Calculated properties

When C_N (3-fold site) in monoclinic BaN3Cl in P2_1/m (1 out of 18) is calculated with r2SCAN+D3(BJ)-ATM, the net spin moment of the cell is 1 μB and the largest spin moment on one atom is 0.288 μB.